First-principles data

Within harmonic transition-state theory on RPBE//rev-vdW-DF2, (CH3)2NNH2(ads) → N(CH3)2(ads) + NH2(ads) on Mo(110) is found to have a log10 of the forward rate constant in s⁻¹ at 200 °C of 10.9, a log10 of the forward rate constant in s⁻¹ at 300 °C of 11.4, a log10 of the forward rate constant in s⁻¹ at 400 °C of 11.8, a base-10 logarithm of the per-site reverse rate constant in s⁻¹ at 300 °C and unit coverages of -9.5 and a common logarithm of the reaction probability per molecule striking the surface from the gas at 300 °C of -1.8.
Within DFT-HSE06, Nb on Hf's site in HfO2 (P42/nmc) (remark: this method missed its lab check on levels) is found to have a ZPL position for hole capture by a center of charge 0 of 4.05 eV, a structural relaxation energy after a defect of charge 0 captures a hole of 1.16 eV, an average phonon energy for hole capture in charge state 0 of 68 meV, a Huang–Rhys factor (lower bound) for hole capture in the 0 charge state of 17.1, a crossing-point barrier for nonradiative multiphonon hole capture by the center in charge state 0 of 1.82 eV and a peak emission energy Eem for hole capture at charge 0 (if radiative) of 2.90 eV.
Within ωB97M-V//ωB97X-D3(BJ), the gas-phase DI channel e⁻ + OsO2F2 → 2e⁻ + OsOF2⁺ + O (remark: not checked against measurements) is found to have a 0 K thermochemical limit for the reaction of 14.37 eV.
Within BEEF-vdW on rev-vdW-DF2 geometries, an ordered monolayer of the phosphonic acid C8H19O3P (R-PO(OH)2 → RPO3H* + ½ H2, R = octyl) on bare Cu(111) (remark: this kind of calculation missed its lab check) is found to have a surface density that minimises the energy per adsorbed molecule (3.64, 4.55 and 5.21 compared) of 4.55 molecules/nm².
the dissociation of adsorbed CHNH2 into adsorbed CNH2 and H on the Co/Si-terminated CoSi(100) surface was studied in RPBE//rev-vdW-DF2 (remark: not checked against measurements), where its reaction energy at infinite separation of the adsorbed species equals 0.58 eV.
A hydroxyl's O at interstitial H (charge +1) in amorphous In-Zn-O with In:Zn = 1:2 was studied in LAK ΔSCF on r2SCAN geometries (remark: a learned potential made the glass; some sites aren't minima in HSE06; some sites include a lasting rearrangement of the glass), where its 1σ spread of the O 1s core-level binding-energy shift over 8 sites equals 0.42 eV.
the gas-phase dissociation SnCl2(NHMe2) → SnCl(NHMe2) + Cl was studied in r2SCAN-D4//ωB97X-D3(BJ) (remark: not checked against measurements), where its BDE at 0 K equals 4.19 eV.
Within DFT-r2SCAN, an In atom (bonded to 6 O; 3.23 Å from the defect) at interstitial H (charge -1; as H on metal; nearest metals In at 1.8 Å, In at 2.1 Å, Zn at 2.3 Å, In at 3.2 Å and In at 3.3 Å) in amorphous indium gallium zinc oxide with an atomic ratio of In:Ga:Zn = 5:1:3 (remark: not checked against measurements; a learned potential made the glass; usually not the lowest form at this charge; includes a lasting rearrangement of the glass; without the cell's charged background, about 0.2 eV higher per unit of positive charge; with the core hole its sign may differ) is found to have an initial-state ΔBE(In 1s) vs. the In mean in the defect-free film of 0.24 eV and an initial-state contribution to the In 1s binding energy shift, referenced to the same atom with no defect present of 0.03 eV.